Ti3Sr3B2O12 (space group P-62m) by a learned potential, harmonic, on a structure that the potential relaxed and DFT didn't → lowest zone-center optical phonon frequency (MLIP, imaginary shown as negative) -205 1/cm, highest zone-centre mode wavenumber from an ML force field neglecting LO/TO splitting 1400 1/cm, phonon ω_min over cell-doubling q (ML potential, < 0 if imaginary) -215 1/cm, frequency of the most unstable phonon mode with a machine-learned interatomic potential (negative, or 0 if all modes are stable) -215 1/cm, highest phonon frequency from a machine-learned interatomic potential 1449 1/cm
NaK2I3O9 (space group P3c1), element: K by a learned potential, harmonic, on a structure that the potential relaxed and DFT didn't → lowest zone-center optical phonon frequency (MLIP, imaginary shown as negative) 41 1/cm, highest zone-centre mode wavenumber from an ML force field neglecting LO/TO splitting 817 1/cm, phonon ω_min over cell-doubling q (ML potential, < 0 if imaginary) 24 1/cm, frequency of the most unstable phonon mode with a machine-learned interatomic potential (negative, or 0 if all modes are stable) 0 1/cm, highest phonon frequency from a machine-learned interatomic potential 846 1/cm, mean phonon frequency ⟨ω⟩ (MLIP) 301 1/cm
trisodium phosphate (space group R3c) by a learned potential, harmonic, on a structure that the potential relaxed and DFT didn't → lowest zone-center optical phonon frequency (MLIP, imaginary shown as negative) 48 1/cm, highest zone-centre mode wavenumber from an ML force field neglecting LO/TO splitting 1063 1/cm, phonon ω_min over cell-doubling q (ML potential, < 0 if imaginary) 67 1/cm, frequency of the most unstable phonon mode with a machine-learned interatomic potential (negative, or 0 if all modes are stable) 0 1/cm, highest phonon frequency from a machine-learned interatomic potential 1113 1/cm, mean phonon frequency ⟨ω⟩ (MLIP) 401 1/cm
lanthanum cobalt rhodium silicide LaCoRh2Si2 (space group Cmmm) by a learned potential, harmonic, on a structure that the potential relaxed and DFT didn't → lowest zone-center optical phonon frequency (MLIP, imaginary shown as negative) 73 1/cm, highest zone-centre mode wavenumber from an ML force field neglecting LO/TO splitting 401 1/cm, phonon ω_min over cell-doubling q (ML potential, < 0 if imaginary) -114 1/cm, frequency of the most unstable phonon mode with a machine-learned interatomic potential (negative, or 0 if all modes are stable) -114 1/cm, highest phonon frequency from a machine-learned interatomic potential 431 1/cm